At the r²SCAN level, rhombohedral Sc₆WO₁₂ in #148 (+2.4% biaxial strain in the (0001) plane, other dimensions held) (remark: doubtful: two programs disagree under PBEsol) shows an energy relative to the unstrained structure of 14.80 meV atom⁻¹.